{"formula": "the aqueous cleavage of the Si-O bond of Si(OH)2F-OSiH3 (a cluster model of SiO2) by HF2⁻", "case": "4 further explicit waters, etchant at 1 mol/L, an alternative to the lowest path found, associative path", "xc": "LC-ωPBE-D3(BJ)/SMD//B3LYP-D4", "remark": "this method missed its lab check", "ΔG‡ at 25 °C (maximum rise in G from the reactants or any prior minimum) [kJ/mol]": 44.5}
{"formula": "Ge cluster model GeHF2-GeH3 undergoing Ge-Ge oxidation by HO2⁻ in water", "case": "3 additional explicit waters, etchant concentration 1 mol L⁻¹, via a stepwise oxidation mechanism, not the lowest route located", "xc": "ωB97M-V/SMD//B3LYP-D4", "remark": "this method missed its lab check; rough, as a constrained structure stands in for a saddle; ωB97M-V's barriers for Ge and SiGe are far above those from measured etch rates", "ΔG‡ at 25 °C (maximum rise in G from the reactants or any prior minimum) [kJ/mol]": 111.5}
{"formula": "aqueous HfF3-OHf(OH)3 + HCl reaction (Hf–O cleavage, HfO2 cluster model)", "case": "pathway with the new ligand coordinating to the metal first, 3 additional explicit waters, preformed etchant complex at 1 mol/L", "xc": "ωB97M-V/SMD//B3LYP-D4", "remark": "this method missed its lab check; the metal has fewer neighbors than in many solids, so may react far more easily than its film; the metal may hold too few waters; ωB97M-V's barriers on metals are below measured ones; forms with a further bridge, which can be much lower, were left out", "ΔG‡ at 25 °C (maximum rise in G from the reactants or any prior minimum) [kJ/mol]": 65.8, "decadic logarithm of the Eyring–Polanyi rate per bond in s⁻¹ at 25 °C with the pre-formed etchant complex at 1 mol dm⁻³": 1.3}
{"formula": "SiH(OH)2-SiH3 + ClO⁻ reaction in water (Si–Si bond oxidation, silicon cluster model)", "case": "microsolvated by 3 additional H2O, c(etchant) = 1 mol/L, oxidation in multiple steps", "xc": "PBE0-D3(BJ)/SMD//B3LYP-D4", "remark": "this method missed its lab check; only the oxidant's O transfer was searched, and its Cl transfer may be much faster", "ΔG‡ at 25 °C (maximum rise in G from the reactants or any prior minimum) [kJ/mol]": 35.8, "log10 k (Eyring, per bond, k in s⁻¹, 25 °C, 1 M etchant)": 6.5}
{"formula": "the aqueous cleavage of the Si-Si bond of Si(OH)3-SiH2F (a cluster model of silicon) by F⁻", "case": "3 further explicit waters, etchant at 1 mol/L, associative path", "xc": "LC-ωPBE-D3(BJ)/SMD//B3LYP-D4", "remark": "this method missed its lab check", "ΔG‡ at 25 °C (maximum rise in G from the reactants or any prior minimum) [kJ/mol]": 70.4, "log10 k (Eyring, per bond, k in s⁻¹, 25 °C, 1 M etchant)": 0.5}
{"formula": "silicon nitride wet-etch step in which aqueous HF with HCl breaks the Si-N bond of the model cluster Si(NHSiH3)2(NH2)-NHSiH3", "case": "extra explicit H2O: 3, etchant: 1 mol/L, preassociated, mechanism: associative", "xc": "PBE0-D3(BJ)/SMD//B3LYP-D4", "remark": "this method missed its lab check; ωB97M-V's Si-N barriers are far below those from measured etch rates", "ΔG‡ at 25 °C (maximum rise in G from the reactants or any prior minimum) [kJ/mol]": 31.2, "decadic logarithm of the Eyring–Polanyi rate per bond in s⁻¹ at 25 °C with the pre-formed etchant complex at 1 mol dm⁻³": 7.3}
{"formula": "H3PO4-mediated hydrolytic cleavage of the Si–H bond of SiH3-H in water", "case": "microsolvated by 3 additional H2O, c(etchant) = 1 mol/L, direct path without an adduct", "xc": "ωB97M-V/SMD//B3LYP-D4", "remark": "this method missed its lab check", "ΔG‡ at 25 °C (maximum rise in G from the reactants or any prior minimum) [kJ/mol]": 130.3, "log10 k (Eyring, per bond, k in s⁻¹, 25 °C, 1 M etchant)": -10.0, "common logarithm of the per-bond second-order rate constant k2 in L mol⁻¹ s⁻¹ (Eyring theory, 25 °C, infinite dilution)": -10.0}
{"formula": "the aqueous cleavage of the Si-O bond of Si(OH)3-OH by OH⁻", "case": "6 further explicit waters, etchant at 1 mol/L, associative path", "xc": "ωB97M-V/C-PCM//B3LYP-D4", "remark": "this method missed its lab check", "ΔG‡ at 25 °C (maximum rise in G from the reactants or any prior minimum) [kJ/mol]": 53.9, "log10 k (Eyring, per bond, k in s⁻¹, 25 °C, 1 M etchant)": 3.4}
{"formula": "the aqueous cleavage of the Sc-O bond of ScCl2(H2O)-OSc(OH)2(H2O) (a cluster model of Sc2O3) by F⁻", "case": "3 further explicit waters, etchant at 1 mol/L, an alternative to the lowest path found, a path on which the metal first binds the new group", "xc": "ωB97M-V/SMD//B3LYP-D4", "remark": "this method missed its lab check; the metal has fewer neighbors than in many solids, so may react far more easily than its film; the metal may hold too few waters; ωB97M-V's barriers on metals are below measured ones; forms with a further bridge, which can be much lower, were left out", "ΔG‡ at 25 °C (maximum rise in G from the reactants or any prior minimum) [kJ/mol]": 61.5}
{"formula": "Ge(SiH3)(OH)F-SiH3 + H2O2 reaction in water (Ge–Si bond oxidation, cluster model of SiGe)", "case": "microsolvated by 3 additional H2O, c(etchant) = 1 mol/L, oxidation in multiple steps", "xc": "PBE0-D3(BJ)/SMD//B3LYP-D4", "remark": "this method missed its lab check; rough, as its top isn't a saddle; ωB97M-V's barriers for Ge and SiGe are far above those from measured etch rates", "ΔG‡ at 25 °C (maximum rise in G from the reactants or any prior minimum) [kJ/mol]": 67.8, "log10 k (Eyring, per bond, k in s⁻¹, 25 °C, 1 M etchant)": 0.9}
{"formula": "Al-O bond breaking by H2O in the water-solvated Al(OH)F(H2O)-OAl(OH)2(H2O) cluster model of Al2O3", "case": "hydrolysis in pure water, 3 additional explicit water molecules", "xc": "PBE0-D3(BJ)/SMD//B3LYP-D4", "remark": "this method missed its lab check; the metal has fewer neighbors than in many solids, so may react far more easily than its film; the metal may hold too few waters; ωB97M-V's barriers on metals are below measured ones; forms with a further bridge, which can be much lower, were left out", "ΔG‡ at 25 °C (maximum rise in G from the reactants or any prior minimum) [kJ/mol]": 34.9, "base-10 logarithm of the per-bond Eyring rate (s⁻¹) in neat water at 25 °C": 6.7}
{"formula": "H3O⁺-mediated Si–N hydrolysis in the SiN_x cluster model SiF3-NHSiH3 in aqueous acid", "case": "6 added explicit waters, c(etchant) = 1 mol/L, along the associative path", "xc": "LC-ωPBE-D3(BJ)/SMD//B3LYP-D4", "remark": "this method missed its lab check; ωB97M-V's Si-N barriers are far below those from measured etch rates", "ΔG‡ at 25 °C (maximum rise in G from the reactants or any prior minimum) [kJ/mol]": 39.4, "log10 k (Eyring, per bond, k in s⁻¹, 25 °C, 1 M etchant)": 5.9}
{"formula": "the aqueous cleavage of the Ge-O bond of Ge(OH)3-OGe(OH)3 (a cluster model of GeO2) by water", "case": "6 further explicit waters, in pure water, associative path", "xc": "r2SCAN-D4/SMD//B3LYP-D4", "remark": "this method missed its lab check", "ΔG‡ at 25 °C (maximum rise in G from the reactants or any prior minimum) [kJ/mol]": 30.1, "base-10 logarithm of the per-bond Eyring rate (s⁻¹) in neat water at 25 °C": 7.5}
{"formula": "Si(NH2)2(OH)-NH2 + HO2⁻ (O-O intact) in aqueous solution, Si-N bond cleavage (silicon nitride cluster model)", "case": "extra explicit waters: 3, etchant: 1 M, mechanism: associative, path: alternative to the lowest found", "xc": "PBE0-D3(BJ)/SMD//B3LYP-D4", "remark": "this method missed its lab check; ωB97M-V's Si-N barriers are far below those from measured etch rates", "ΔG‡ at 25 °C (maximum rise in G from the reactants or any prior minimum) [kJ/mol]": 42.6}
{"formula": "Ge(OGeH3)2(GeH3)-GeH3 + HF2⁻ in water, Ge-Ge bond cleavage (cluster model of native-oxide-capped germanium)", "case": "microsolvated by 3 additional H2O, c(etchant) = 1 mol/L, direct path without an adduct", "xc": "ωB97M-V/SMD//B3LYP-D4", "remark": "this method missed its lab check; ωB97M-V's barriers for Ge and SiGe are far above those from measured etch rates", "ΔG‡ at 25 °C (maximum rise in G from the reactants or any prior minimum) [kJ/mol]": 114.9, "log10 k (Eyring, per bond, k in s⁻¹, 25 °C, 1 M etchant)": -7.3, "common logarithm of the per-bond second-order rate constant k2 in L mol⁻¹ s⁻¹ (Eyring theory, 25 °C, infinite dilution)": -7.3}